With rev-vdW-DF2, we obtain for solid Ti(hmds)(C5H5)Cl2 (2 formula units per primitive cell of the P-1 molecular crystal) an average Ti–Cl bond length of 2.283 Å, an average Ti–N bond length of 1.895 Å, an average Ti–C bond length of 2.393 Å, a smallest intermolecular C–C separation of 3.22 Å, a shortest non-bonded Cl...H distance between molecules of 2.80 Å and a smallest intermolecular H–H separation of 2.23 Å.
With rev-vdW-DF2, we obtain for solid Ti(C5H12N3)2(C5H5)Cl (C5H12N3 has SMILES CN(C)C(=[N-])N(C)C) (4 formula units per primitive cell of the P21/c molecular crystal) an average Ti–Cl bond length of 2.390 Å, an average Ti–N bond length of 1.838 Å, an average Ti–C bond length of 2.416 Å, a shortest non-bonded C...H distance between molecules of 2.61 Å, a shortest non-bonded N...H distance between molecules of 2.53 Å and a smallest intermolecular H–H separation of 2.08 Å.
Calculations on solid Ti(hmds)2Cl2 (molecular solid, space group P212121, 4 formula units in the primitive cell) with rev-vdW-DF2 yield an average Ti–Cl bond length of 2.247 Å, an average Ti–N bond length of 1.887 Å, a smallest intermolecular H–H separation of 2.11 Å, a shortest non-bonded Cl...H distance between molecules of 2.82 Å and a shortest non-bonded Si...H distance between molecules of 3.29 Å.